Computed values

With BEEF-vdW, we obtain for As1 Ir1 O4 in C2/c, #15 a V/N of 12.4 Å³ per atom.